Calculated properties

compound; method; net QTAIM charge on the adsorbate [e]; change in work function due to adsorption of one adsorbate per 1.75 nm² [eV]; top harmonic vibrational frequency of the adsorbed species [1/cm]
Mo(C6H6)(CO)2/Mo(110) adsorption system; rev-vdW-DF2; -1.94; -0.66; 3120